- 2H-MoTe2 (P63/mmc) with Nb on 3.12% of the Mo sites (4.1×10²⁰ cm⁻³), bulk layered crystal, periodic array of neutral dopants, at the undoped r2SCAN+rVV10 lattice, no spin-orbit coupling: TASK on r2SCAN+rVV10 geometries (remark: the same calculation in HSE06 missed its lab check) calculated ΔE_g (undoped host, same hole density, jellium background) 0.002 eV
- crystalline GaAs (F-43m) containing 6.25 Ge_As impurities per hundred As sites (1.4×10²¹ cm⁻³), regularly spaced neutral dopants, constrained to the pristine r2SCAN cell, no SO coupling: LAK on r2SCAN geometries (remark: the same calculation in HSE06 missed its lab check) calculated ΔE_g (undoped host, same hole density, jellium background) 0.001 eV, blue shift of the absorption edge of the undoped host at the same hole concentration in jellium 0.626 eV, hole optical effective mass (undoped host, same hole concentration, jellium background) 0.456 mₑ, bare plasma energy of the undoped host with the same number of holes in jellium 2.04 eV
- β-Ga₂O₃:Sn (C2/m) with [Sn] = 1.6×10²¹ cm⁻³ (4.17% of the Ga sites), ordered neutral dopants, site CN = 6 (O neighbors), undoped-host lattice (r2SCAN), site sym. m, w/o SOC: LAK on r2SCAN geometries (remark: the same calculation in HSE06 missed its lab check) calculated carrier-induced bandgap shift at matched electron density (undoped host, uniform neutralising background) -0.009 eV, blue shift of the absorption edge of the undoped host at the same electron concentration in jellium 1.345 eV, m*_e,opt of the undoped host at matched carrier density with jellium compensation 0.482 mₑ, bare plasma energy of the jellium-doped host at the same electron density 2.13 eV
- boron-doped germanium (Fd-3m) with a substitutional dopant concentration of 2.0×10²⁰ cm⁻³ (0.463 at.%), periodic arrangement of neutral dopant atoms, undoped bulk r2SCAN cell dimensions, without spin-orbit coupling, E_CBM evaluated at L: r2SCAN meta-GGA (remark: the same calculation in HSE06 missed its lab check; the band edge that is followed isn't the host's outermost in this method) calculated ΔE_g (undoped host, same hole density, jellium background) 0.002 eV